DFT results

Crystal, Symmetry, Case, Method, Result
TeO₃ (tellurium trioxide), "R3̄c, rhombohedral", (112̄0)-plane biaxial strain: -4.5%, evGW0@PBEsol, calculated smallest direct gap 4.022 eV
Pb₅MgSSe₅, "P2/m, monoclinic", (001)-plane biaxial strain: +3%, HSE06 hybrid DFT, calculated smallest direct gap 0.855 eV; strain energy per atom 10.98 meV per atom; mean in-plane stress σ_∥ (positive = tensile) 2.061 GPa